Simulation summary

## WSi2 (I4/mmm), B trapped at a vacancy of Si, B next to 5 Si and 5 W
DFT-r2SCAN results
q_Bader(B): -0.55 e
Bader atomic volume of boron: 10.4 Å^3

## pristine iridium (111) substrate, B atom (in BCl2; bonded to 2 Cl, and to Ir of the surface) of reacted BCl3 (split into BCl2 (on Ir) and Cl (on Ir)), coverage 0.98 per nm²
r2SCAN on r2SCAN+rVV10 geometries results
remark: other products may be lower
ground-state partial charge on B from Bader analysis: 1.40 e
Bader charge on core-ionised B, counting the hole's positive charge: 0.18 e
ΔN_Bader of the adsorbate (core-hole state minus ground state, overestimates charge transfer): 1.29

## h-BN, N vacancy defect, at the measured lattice, charge -1
DFT-r2SCAN results
remark: the vacancy's electrons may be shared out unevenly
Bader charge of one B atom 1.1 Å from the defect center: 1.17 e
Bader charge of one B atom 1.3 Å from the defect center: 1.33 e
Bader charge of one B atom 1.4 Å from the defect center: 1.34 e
average net Bader charge of 4 nitrogen atoms at a distance of 2.4 Å from the defect centre: -2.20 e
average net Bader charge of 2 nitrogen atoms at a distance of 2.5 Å from the defect centre: -2.23 e
Bader charge of one B atom 2.8 Å from the defect center: 2.20 e

## 4H-SiC (P6_3mc), B substituting for C adjacent to F at an interstitial site, 4H polytype, charge 0, on the C site with 4 Si at 1.89 Å, atom: B with 1 F at 1.48 Å and 3 Si at 1.90 to 1.92 Å, part of the defect
DFT-r2SCAN results
ground-state q_Bader(B): -1.52 e